{"formula": "rhombohedral Co₂Fe₃Pd₂", "sg": "R3m", "xc": "SevenNet-0 (machine-learned potential)", "formation energy [eV per atom]": 0.0}
{"formula": "trigonal Mo₂NbS₁₀Sn₂", "sg": "P-3m1", "xc": "LDA", "remark": "doubtful: it includes the strain energy of another functional's geometry", "formation energy [eV per atom]": -0.7}
{"formula": "trigonal B₂NSb", "sg": "P3m1", "xc": "r2SCAN", "formation energy [eV per atom]": 0.8}
{"formula": "orthorhombic Cu₃InO₂", "sg": "Cmme", "xc": "LAK", "remark": "doubtful: it includes the strain energy of another functional's geometry", "formation energy [eV per atom]": -0.6}
{"formula": "hexagonal BN₂Ru", "sg": "P-6m2", "xc": "r2SCAN", "remark": "doubtful: it includes the strain energy of another functional's geometry", "formation energy [eV per atom]": 0.6}
{"formula": "trigonal Al₃As₂Sb", "sg": "P3m1", "xc": "PBE", "formation energy [eV per atom]": -0.3}
{"formula": "rhombohedral GePb", "sg": "R-3m", "xc": "LDA", "remark": "doubtful: it includes the strain energy of another functional's geometry", "formation energy [eV per atom]": 0.2}
{"formula": "monoclinic NbO₄Y", "sg": "P2₁", "xc": "PBE", "remark": "doubtful: it includes the strain energy of another functional's geometry", "formation energy [eV per atom]": -3.0}
{"formula": "hexagonal Al₂Ge₂Ni₇", "sg": "P-6m2", "xc": "LDA", "remark": "doubtful: it includes the strain energy of another functional's geometry", "formation energy [eV per atom]": -0.4}
{"formula": "LiSbS2", "sg": "Pmmm", "xc": "LDA", "formation energy [eV per atom]": -0.6}
{"formula": "hexagonal AgMo", "sg": "P-6m2", "xc": "PBEsol", "formation energy [eV per atom]": 0.5}
{"formula": "hexagonal ordered W₀.₅Mo₀.₅S₂", "sg": "P-6m2", "xc": "LDA", "remark": "doubtful: it includes the strain energy of another functional's geometry", "formation energy [eV per atom]": -1.1}
{"formula": "TiTa2NbSi8", "sg": "Pmm2", "xc": "PW91", "formation energy [eV per atom]": -0.3}
{"formula": "SnPbTe2", "sg": "R-3m", "xc": "PBE", "formation energy [eV per atom]": -0.4}
{"formula": "orthorhombic B₅GaN₃P₃", "sg": "Amm2", "xc": "PBEsol+D3", "remark": "doubtful: it includes the strain energy of another functional's geometry", "formation energy [eV per atom]": 0.0}
{"formula": "trigonal AuSbSn₂", "sg": "P-3m1", "xc": "PBEsol", "formation energy [eV per atom]": -0.1}
{"formula": "tetragonal Se₂Ti", "sg": "P4₂/nmc", "xc": "r2SCAN", "remark": "doubtful: it includes the strain energy of another functional's geometry", "formation energy [eV per atom]": -0.9}
{"formula": "rhombohedral ordered Mg₀.₅Zn₀.₅GeO₃", "sg": "R3", "xc": "LDA", "remark": "doubtful: it includes the strain energy of another functional's geometry", "formation energy [eV per atom]": -2.2}
{"formula": "Cd3Se2Te", "sg": "Imm2", "xc": "PBEsol", "formation energy [eV per atom]": -0.5}
{"formula": "rhombohedral Al₁₀CuW", "sg": "R-3", "xc": "PET-OMat-S (machine-learned potential)", "formation energy [eV per atom]": 0.0}
{"formula": "CuPt-ordered In2AsSb", "sg": "R3m", "xc": "TPSS", "remark": "doubtful: it includes the strain energy of another functional's geometry", "formation energy [eV per atom]": -0.1}
{"formula": "hexagonal CLaNi₄", "sg": "P6/mmm", "xc": "PBE", "formation energy [eV per atom]": -0.2}
{"formula": "triclinic ordered CdS₀.₅Te₀.₂₅Se₀.₂₅", "sg": "P1", "xc": "PBEsol", "formation energy [eV per atom]": -0.5}
{"formula": "monoclinic ordered VNiGe₀.₂₅Si₀.₇₅", "sg": "Pm", "xc": "PBEsol", "formation energy [eV per atom]": -0.6}
{"formula": "2H-BaMnO₃", "sg": "P6₃/mmc", "xc": "PBE", "remark": "doubtful: it includes the strain energy of another functional's geometry", "formation energy [eV per atom]": -2.3}
{"formula": "rock-salt SiC", "sg": "Fm-3m", "expt.": "SiC (phase not stated): formation enthalpy -15 kcal/mol, or -0.325 eV/atom (298 K)", "xc": "PBE+D4", "formation energy [eV per atom]": 0.4}
{"formula": "rhombohedral AgAs₂Ta", "sg": "R-3m", "xc": "PET-OMAD-S (machine-learned potential)", "formation energy [eV per atom]": 0.0}
{"formula": "tetragonal Co₂CuPd", "sg": "P4mm", "xc": "r2SCAN", "remark": "doubtful: it includes the strain energy of another functional's geometry", "formation energy [eV per atom]": 0.0}
{"formula": "trigonal ordered Cd₀.₂₅Zn₀.₇₅S", "sg": "P3m1", "xc": "PBEsol", "formation energy [eV per atom]": -0.7}
{"formula": "Fe5Pt3Ni2", "sg": "P4/mmm", "xc": "PBEsol", "formation energy [eV per atom]": -0.1}
{"formula": "LaYAu2Bi4", "sg": "P4mm", "xc": "SCAN", "remark": "doubtful: it includes the strain energy of another functional's geometry", "formation energy [eV per atom]": -0.7}
{"formula": "BaSrHfNbO6", "sg": "F-43m", "xc": "PW91", "remark": "doubtful: it includes the strain energy of another functional's geometry", "formation energy [eV per atom]": -3.3}